gaseous TiF3(NMe2)⁻, doublet, anion of: (dimethylamido)trifluorotitanium by ωB97X-D3(BJ) → maximum Hirshfeld spin population ρs(F) 0.03, Hirshfeld ρ_spin(NMe₂) 0.04
amorphous indium gallium zinc oxide with an atomic ratio of In:Ga:Zn = 4:2:3, O atom (bonded to 2 In, 1 Ga and 1 Zn; 3.40 Å from the defect) at interstitial H (charge -1; as H on metal; nearest metals In at 1.7 Å, In at 2.1 Å, Zn at 2.9 Å, Ga at 3.0 Å and In at 3.1 Å) by r2SCAN meta-GGA (remark: not checked against measurements; a learned potential made the glass; usually not the lowest form at this charge; without the cell's charged background, about 0.2 eV higher per unit of positive charge; with the core hole its sign may differ) → initial-state O 1s core-level shift (CLS) from the mean O binding energy in the defect-free film 0.13 eV, initial-state oxygen 1s core-electron binding energy minus that of the same atom without the defect 0.02 eV
amorphous SiO2 with 4.1 OH per nm², reaction O-[C4H12NSi]* + Zr(NMe2)4 → O-Zr(NMe2)3* + [C4H12NSi]NMe2 (Zr(NMe2)4 = tetrakis(dimethylamido)zirconium) at a full inhibitor layer of bis(dimethylamino)dimethylsilane (bound by SiMe2(NMe2)2 + H* → SiC4H12N* + C2H7N; 2.1 per nm²), less one molecule per cell,, 1.45 nm² cell, gas at 10 Pa by transition-state theory on r²SCAN+rVV10 (remark: not checked against measurements; one patch of a glass that a learned potential made; the reference layer relaxed to a lower form; the slab has a lower form; with estimated vibrations) → log10 of the prefactor of the reaction from the adsorbed state in s⁻¹ at 250 °C 9.9, log10 of the forward rate constant from the adsorbed state (s⁻¹) at 250 °C -2.9
monoclinic (P21/c) HfO2 with Y on 3.12% of the cation sites, Sc on 3.12% of the cation sites and compensating vacancies on 1.56% of the O sites, stress-free, one quasi-random Hf30YScO63 cell by HSE06 hybrid DFT (remark: not checked against measurements) → average high-frequency dielectric constant ε∞ 4.21
the gas-phase dissociation CoF2(NH2) → CoF2 + NH2 by r²SCAN-D4//ωB97X-D3(BJ) (remark: not checked against measurements) → BDE at 0 K 2.15 eV
amorphous Si3N4 with surface densities of 4.3 NH2 and 4.3 NH per nm², reaction [C2H3O2]* + Mo(CO)6 → [C2H3O2]Mo(CO)5* + CO at a full inhibitor layer of acetic acid (bound by AcOH + NH2* → C2H3O2* + NH3; 4.3 per nm²), 1.16 nm² supercell, gas pressure 10 Pa by transition-state theory on optB88-vdW//r²SCAN+rVV10 (remark: not checked against measurements; its edge-sharing tetrahedra may be unusually reactive; one patch of a glass that a learned potential made; the slab has a lower form; with estimated vibrations) → Arrhenius activation energy of the reaction from the adsorbed state at 250 °C 1.30 eV, log10 of the forward rate constant from the adsorbed state (s⁻¹) at 250 °C -0.4, log10 of the reverse rate constant in s⁻¹ at 250 °C 9.4, log10 of the reaction probability per impingement at T = 250 °C -10.5
non-crystalline TiO2 with 4.1 surface OH groups per square nanometer, reaction O-H* + Ru(tmm)(CO)3 → O-Ru(CO)3(tmm·H)* (Ru(tmm)(CO)3 = tricarbonyl(trimethylenemethane)ruthenium) at a full inhibitor layer of butanethiol (bound by BuSH + OH* → C4H9S* + H2O; 2.7 per nm²), less one molecule per cell,, simulation cell cross-section 1.46 nm² by r²SCAN+rVV10 (remark: one patch of a glass that a learned potential made) → partial charge of the reacting O atom at the transition state from Bader analysis -1.16 e, partial charge of the reacting H atom at the transition state from Bader analysis 0.29 e, partial charge of the reacting Ru atom at the transition state from Bader analysis 0.95 e, partial charge of the reacting C atom at the transition state from Bader analysis -0.23 e
substitutional Sn on the Ni site at the Σ3 (112)[1-10] symmetric tilt grain boundary of CsCl-type NiAl, substituted for Ni where the boundary is most open, one solute atom per 0.80 nm² of grain boundary by r2SCAN meta-GGA (remark: not checked against measurements) → impurity segregation energy with respect to a substitutional lattice site in bulk NiAl (negative if bound) -0.51 eV
gas-phase reaction of CuCl with NH3 giving the oxidative-addition product CuH(NH2)Cl by r²SCAN-D4//ωB97X-D3(BJ) (remark: the same calculation in ωB97M-V missed its lab check on transition metals' reaction enthalpies; a species has a lower, rearranged form; a species is a high-lying triplet, not what would really form) → enthalpy of reaction at 298 K 119.3 kJ/mol
pair of neutral He and Ta atoms in vacuum, lowest electronic state found, relative to the separated-atom limit by scalar-relativistic ωB97M-V (remark: not checked against measurements) → potential energy of interaction with the atoms 0.35 Å apart 664.9 eV, potential energy of interaction with the atoms 0.4 Å apart 470.2 eV, potential energy of interaction with the atoms 0.45 Å apart 339.4 eV, potential energy of interaction with the atoms 0.5 Å apart 249.1 eV
F on O's site in amorphous In-Ga oxide (In:Ga = 3:1), at an O site originally bonded to Ga at 1.93 Å, In at 2.14 Å, In at 2.16 Å, In at 2.27 Å by HISS (remark: a learned potential made the glass; not checked against measurements; one site in one model) → (-/+) thermodynamic transition level below the conduction band edge -0.87 eV
amorphous In-Zn-O with In:Zn = 1:1, Zn atom (bonded to 5 O at 1.98 to 2.14 Å), quenched structure 2, no defects by r2SCAN meta-GGA (remark: such values missed their lab check; a learned potential made the glass) → QCC C_Q for Zn-67 14.0 MHz, asymmetry ηQ of the quadrupole coupling tensor 0.19
dissociation of adsorbed P2 to 2 adsorbed P atoms on the Si termination of tetragonal WSi2(112) by r²SCAN+rVV10//rev-vdW-DF2 (remark: the same calculation in rev-vdW-DF2 missed its lab check; the surface itself rearranges) → reaction barrier measured from the adsorbed reactant 0.43 eV
amorphous MgSiO3, reaction Mg-O + H2O → Mg-OH + H-O of one molecule with one Mg-O bond, at one 1.99 Å bond picked as typical, with the attacked Mg bonded to 5 O, and the leaving O to 1 Si and 2 Mg at angles of 121° and 145° to the bond by r²SCAN+rVV10 (remark: a learned potential made the glass; the attacked bond doesn't fully break; the product is barely a minimum) → computed supercell bandgap at the Γ point in the transition state 4.25 eV, computed product-state energy gap of the cell at the Gamma point 4.24 eV
H-terminated Si(001)-(2×1) apart from the reaction site, with one Ga atom in the nearest equivalent top-layer site not bonded to the reaction site, reaction Si2H6(g) → SiH3* + SiH3* (dissociative adsorption) at the two atoms of one dimer (bare Si and bare Si), Ga with no H attached, in-plane cell area 2.36 nm2 by transition-state theory on RPBE//r²SCAN+rVV10 (remark: r2SCAN+rVV10 missed its lab check on barriers) → log10 r (r in s⁻¹ per free site), from the gas phase at 1 Torr and 400 °C -3.0, log10 r (r in s⁻¹ per free site), from the gas phase at 1 Torr and 600 °C -1.8, log10 r (r in s⁻¹ per free site), from the gas phase at 1 Torr and 800 °C -1.0, log10 r (r in s⁻¹ per free site), from the gas phase at 1 Torr and 1000 °C -0.5
wurtzite-structure Al0.75Sc0.25N with 16.7% of its cation sites occupied by La, (0001) epitaxial film, 0% biaxial strain, alloy modeled by one Al28Sc12La8N48 SQS by r2SCAN meta-GGA (remark: the same calculation in r2SCAN+rVV10 missed its lab check) → ε∞ (E ⊥ c) 5.65, ε∞ parallel to c 5.76
CuAu-ordered GaAlAs2 (P-4m2), Au on Ga's site, an ordered alloy by HSE06 hybrid DFT → shortest Au–As bond length, q = +1 2.47 angstrom, off-center displacement of Au (charge state +1) 0.13 angstrom
H2 on N(CH3)2-precovered Mo(110) (4.5 N(CH3)2/nm²), cell cross-section 1.12 nm^2 by rev-vdW-DF2 (remark: it may split as it lands) → adsorbate net charge from Bader charge analysis 0.00 e, adsorption-induced work function change -0.01 eV, wavenumber of the stiffest harmonic adsorbate mode 4279 cm-1
aqueous cleavage of the Sn-O bond of Sn(OH)3-OGa(OH)2(H2O) (a cluster model of an oxide of In, Ga, Zn or Sn, such as IGZO or ITO) by HCl, 3 more waters included explicitly, 1 mol dm⁻³ etchant with its components already associated, metal first takes up the new ligand by ωB97M-V/C-PCM//B3LYP-D4 (remark: this method missed its lab check; includes the metal's uptake of water; the metal may hold too few waters; forms with a further bridge, which can be much lower, were left out) → ΔG of the product complex vs. separated reactants (25 °C) -85.0 kJ/mol
gas-phase dissociative ionization e⁻ + Zr(NH2)2(NMe2)2 → Zr(NH2)2(NMe2)⁺ + NMe2 + 2 e⁻ by PBE0-D3(BJ)//ωB97X-D3(BJ) (remark: not checked against measurements) → reaction threshold energy from thermochemistry at 0 K 9.06 eV
the gas-phase reaction AsH2(tBu) + NH3 → AsH2(NH2) + isobutane by ωB97M(2)//PBE0-D3(BJ) (remark: not checked against measurements) → reaction enthalpy at 298 K 16.5 kJ/mol
alpha-alumina (R-3c, rhombohedral), substitutional copper on the aluminum site, minimum-energy configuration at every charge state by r2SCAN meta-GGA (remark: the supercell may bias an open shell's anisotropy; not checked against measurements) → lowest principal elastic dipole moment at charge 0 (positive sign: defect expands the lattice) 3.6 eV, second-largest principal component of the elastic dipole tensor for charge state 0 (positive if the defect expands the lattice) 4.1 eV, maximum eigenvalue of the elastic dipole tensor Pij for q = 0 (positive = expansive) 4.1 eV
tetragonal Pd5ZnSe (P4/mmm, tetragonal), crystal structure from r2SCAN by PBEsol + Boltzmann transport with a constant mean free path (remark: the same calculation in r2SCAN missed its lab check; a component's sign depends on the scattering that is assumed) → ordinary low-field Hall coefficient RH for B ∥ a at 295 K (negative for electrons) 4.68 ×10⁻¹⁰ m³/C, ordinary weak-field Hall coefficient at 295 K with the field along the c axis (negative for electron-like carriers) 1.61 ×10⁻¹⁰ m³/C, direction-averaged ordinary low-field Hall coefficient RH at 295 K (negative for electrons) 3.65 ×10⁻¹⁰ m³/C
amorphous indium gallium zinc oxide with an atomic ratio of In:Ga:Zn = 1:3:2, O atom (bonded to 2 Ga and 1 Zn; 2.74 Å from the defect) at an O vacancy (charge 0; the missing O was bonded to 3 In and 1 Ga; nearest metals Ga at 1.7 Å, In at 2.2 Å, In at 2.5 Å, In at 2.6 Å and Zn at 3.1 Å) by r2SCAN meta-GGA (remark: not checked against measurements; a learned potential made the glass; with the core hole its sign may differ) → initial-state O 1s core-level shift (CLS) from the mean O binding energy in the defect-free film -0.08 eV, initial-state oxygen 1s core-electron binding energy minus that of the same atom without the defect -0.22 eV